Compound & System & Method & Remark & Reacting C···H separation at the transition state [Å] & Reacting H···Ru separation at the transition state [Å] & Reacting C···Ru separation at the transition state [Å] \\
\hline
clean Ru(0001) & reaction HfCp2Me2 → C12H15Hf* + H* (by C-H scission; HfCp2Me2 = bis(cyclopentadienyl)dimethylhafnium) at a full inhibitor layer of 3-hexyne (bound by hexyne → C6H9* + ½ H2; 3.2 per nm²), surface cell area 1.57 nm² & r2SCAN+rVV10 & the inhibitors move aside, over an unknown barrier & 1.49 & 1.65 & 2.13 \\